Task: estimate the GGA-PBEsol result for CaC2-type barium peroxide (+2.4% (001) biaxial strain) (remark: doubtful).
Answer: c lattice constant 6.674 Å and distance from barium to the closest atom in its first coordination shell 2.599 Å
In experiments on unstrained BaO2 (C11, tetragonal, I4/mmm), a = 3.816, c = 6.851 Å.

Task: estimate the GGA-PBEsol result for Zr2Ni [I4/mcm] (+2.4% uniaxial strain along [100]).
Answer: c lattice constant 5.124 Å, density 7.510 g/cc, ⟨dNN⟩ 2.660 Å, distance from nickel to the closest atom in its first coordination shell 2.562 Å, largest Ni–ligand distance in the first coordination shell 2.761 Å and strain averaged over the two transverse directions -0.940 %
In experiments on unstrained Zr2Ni (I4/mcm), the density is 7.234 g/cm³ (single crystal, 293 K). In experiments on unstrained Zr2Ni (I4/mcm), a = 6.49, c = 5.252 Å.

Q: What does GGA-PBEsol give for AlB2N3 [I-4m2, tetragonal] (-1% (100) biaxial strain)?
A: The c lattice constant is 11.80 Å, the density is 3.504 g/cc, the ⟨dNN⟩ is 1.634 Å, the distance from boron to the closest atom in its first coordination shell is 1.591 Å, the largest B–ligand distance in the first coordination shell is 1.615 Å and the out-of-plane strain ε⊥ for the (100) orientation is 0.338 %.

Task: estimate the GGA-PBEsol result for Ga2AlAs3 [I-4m2] (+2.25% uniaxial strain along [100]).
Answer: c lattice constant 16.83 Å, density 4.654 g/cc, ⟨dNN⟩ 2.464 Å, distance from aluminum to the closest atom in its first coordination shell 2.459 Å, largest Al–ligand distance in the first coordination shell 2.476 Å and strain averaged over the two transverse directions -0.565 %